First-principles data

According to rev-vdW-DF2, Sn2O3H2 (space group R-3) has an onset energy of strong light absorption (abs. coeff. 10/μm) of 3.017 eV, a reflectivity at 589 nm of 17.11 %, a n(589 nm) of 2.394, a k (589 nm) of 0.183, a n(193 nm) of 2.010 and a k (193 nm) of 1.040.
According to DFT (LDA), cinnabar-type mercuric selenide (P = 2 GPa) has a frequency of the lowest Γ-point optical mode (negative values denote imaginary frequencies) of 33.29 cm^-1.
According to HSE06+D3(BJ), monoclinic Nb2ReS6 (space group #8) has a formation energy of -1.19 eV per atom.
At the rev-vdW-DF2 level, TiGe (space group No. 198) (remark: doubtful: it includes the strain energy of another functional's geometry) shows a formation energy of -0.49 eV per atom.
At the DFT-PBEsol level, MgCd<sub>3</sub>SeTe<sub>3</sub> (space group No. 38) shows a calculated smallest direct gap of 0.664 eV.
At the DFT (LDA) level, C<sub>7</sub>H<sub>6</sub>N<sub>4</sub>O (space group No. 2) shows a hole effective mass (harmonic mean over directions) of 4.239 mₑ.
At the SCAN level, NiRhAl2 (space group Fm-3m) shows an electronic density of states near the Fermi level (within about 0.2 eV) of 0.576 states/eV per atom and a Fermi velocity averaged over the Fermi surface of 5.063 10⁵ m/s.
According to r²SCAN+SOC, TaPb<sub>2</sub> (space group No. 180) has an electronic density of states near the Fermi level (within about 0.2 eV) of 0.418 states/eV per atom.
At the DFT-PBEsol level, Ba3CoNb2O9 (space group P-3m1) (+2.25% shear strain between [0001] and [11-20]) shows an average nearest-neighbor distance ⟨d<sub>NN</sub>⟩ of 2.144 angstrom, a d<sub>min</sub>(Nb–first shell) of 1.928 angstrom and a distance from Nb to its farthest first-shell neighbor of 2.085 angstrom.
At the MACE-MPA-0 (machine-learned potential) level, CsK<sub>2</sub>AsO<sub>4</sub> (space group No. 121) (+0.5% axial strain in the [110] direction) shows a mean atomic volume of 21.4 Å^3/atom.
At the DFT-PBEsol level, PbHgS2 (space group P4/mmm) shows an elastic constant C<sub>13</sub> of 39.12 GPa, an elastic constant C<sub>33</sub> of 127.4 GPa, an elastic constant C<sub>44</sub> of 17.40 GPa, a Hill-averaged Poisson ratio of 0.331, a longitudinal wave speed c<sub>L</sub> in a polycrystal of 3.433 km s⁻¹ and a transverse wave speed c<sub>T</sub> in a polycrystalline solid of 1.724 km s⁻¹.
At the DFT (r2SCAN) level, MnSi2 (space group P4/mmm) (remark: without LO-TO splitting) shows an ω<sub>max</sub>(Γ) of 473 cm^-1.
At the DFT-PBEsol level, Fe<sub>3</sub>Co<sub>4</sub>Ni<sub>5</sub> (space group No. 123) shows an electronic density of states near the Fermi level (within about 0.4 eV) of 0.953 states/eV per atom, a spin polarization ratio near the Fermi energy of -41.06 % and a largest atomic spin magnetic moment of 2.787 μB.
At the OFR2 level, Hf<sub>3</sub>TiC<sub>2</sub>S<sub>2</sub> (space group No. 164) (remark: doubtful: the average over energy may be far from the value at the Fermi level itself, and can even change the other way) shows an electronic density of states near the Fermi level (within about 0.4 eV) of 0.226 states/eV per atom.
According to PBEsol+SOC, orthorhombic URh2Si2 (space group #69) has a magnetic moment of 0.00 Bohr magnetons per atom.
According to DFT (r2SCAN), Zn<sub>3</sub>Ga<sub>3</sub>Si<sub>2</sub>TaO<sub>14</sub> (space group No. 150) (constrained to the Zn<sub>3</sub>Al<sub>3</sub>Si<sub>2</sub>TaO<sub>14</sub> lattice) has an electron effective mass of 0.36 mₑ.
At the optB86b-vdW level, YFeIrSi<sub>2</sub> (space group No. 119) shows a calculated band gap E<sub>g</sub> of 0.00 eV.
According to DFT (r2SCAN), ordered GaSb<sub>0.5</sub>P<sub>0.5</sub> (space group No. 26) has a polycrystalline shear modulus in the Voigt-Reuss-Hill approximation of 43.48 GPa, a Young's modulus E in the Hill approximation of 107.3 GPa, a Hill-averaged Poisson ratio of 0.234, a H<sub>V</sub> (empirical estimate) of 6.565 GPa and a longitudinal wave speed c<sub>L</sub> in a polycrystal of 5.001 km s⁻¹.
According to mBJ, Ag<sub>2</sub>Bi<sub>2</sub>ZrO<sub>4</sub>Se<sub>2</sub> (space group No. 139) (-1.5% (001) biaxial strain) has a calculated band gap E<sub>g</sub> of 1.51 eV.
According to DFT-PBEsol, MgHg2ZnTe4 (space group R3m) (R3m order with 30% unlike pairs) has an E − E(R3m order, 40% unlike pairs) of -0.048 meV per atom.
According to DFT (r2SCAN), Mn<sub>5</sub>FePt<sub>2</sub>Ni<sub>8</sub> (space group No. 2) (ε<sub>biax</sub> = -3% in the (001) plane, all other strains zero) has an electronic density of states near the Fermi level (within about 0.4 eV) of 0.539 states/eV per atom, a spin polarization ratio near the Fermi energy of -31.23 % and a largest atomic spin magnetic moment of 3.681 μB.
At the MACE-MPA-0 (machine-learned potential) level, K<sub>4</sub>Ta<sub>3</sub>NbO<sub>12</sub> (space group No. 229) shows a mean atomic volume of 13.2 Å^3/atom.
At the DFT (LDA) level, rhombohedral Sr2AsBr (space group #166) shows a frequency of the lowest Γ-point optical mode (negative values denote imaginary frequencies) of 81.47 cm^-1.
According to DFT (r2SCAN), Pb<sub>2</sub>Cd<sub>2</sub>S<sub>3</sub>Se (space group No. 160) has a calculated band gap E<sub>g</sub> of 0.99 eV.